crystal; space group; case; measured; method; result
orthorhombic Cu1 K1 Po3 Th1; Cmcm; -; -; r²SCAN+rVV10; "shear modulus 11 GPa; Young's modulus 29 GPa"
tetragonal copper(II) metaarsenite; P42/mbc; -; -; DFT (r2SCAN); bulk modulus 35 GPa
MnVO3; P-1; -; -; DFT (r2SCAN); bulk modulus 169 GPa
TaW; Cmmm; -; -; DFT (r2SCAN); "adsorption energy of H2O by r2SCAN -0.73 eV; adsorption energy of NH3 by r2SCAN -1.06 eV; adsorption energy of H2O less that of NH3 by r2SCAN 0.33 eV"
triclinic Mg11Mo12O48 (magnesium molybdenum oxide); P-1; -; -; r²SCAN+U; energy of formation -2.28 eV per atom
Tl2HfO3; P21/m; -; -; DFT (r2SCAN); volume 22.4 Å³ per atom
monoclinic Na2Sc2SnS6 (sodium scandium tin sulfide); C2/m; -; -; DFT (r2SCAN); bulk modulus 43 GPa
α-quartz silicon dioxide; P3221; -; formation enthalpy = -910.6 kJ/mol (low-quartz, 298 K); r²SCAN+U; energy of formation -3.12 eV per atom
tetragonal As2 Li2 O1 Ti2; I4/mmm; -; -; DFT (r2SCAN); "density 4.10 g/cm³; energy above competing phases 50 meV/atom; cohesive energy 4.48 eV/atom"
rhombohedral lithium aluminum disulfide; R-3m; -; -; r²SCAN+rVV10; volume 15.7 Å³ per atom
tetragonal B2 C2 Th1; P4/mbm; -; -; DFT (r2SCAN); "shear modulus 145 GPa; Young's modulus 353 GPa"
CaCoRuSi2; P4/nmm; -; -; DFT (r2SCAN); mean energy of a set of vacancies 2.32 eV
Rb4La4Ta7ReO28; Cm; (111) surface; -; DFT (r2SCAN); surface energy 0.85 J/m²
monoclinic Be2 Cu1 Ga1 Hg1 Te5; C2; -; -; hybrid DFT (HSE06); "calculated least direct gap 1.51 eV; calculated band gap with spin-orbit coupling 1.30 eV"
orthorhombic NdNiSi2 (neodymium nickel silicide); Cmcm; -; -; DFT (r2SCAN); bulk modulus 123 GPa
CaMoS4; C2/m; (001) surface; -; r²SCAN+rVV10; "semilocal ionisation energy 6.75 eV; semilocal electron affinity 5.42 eV"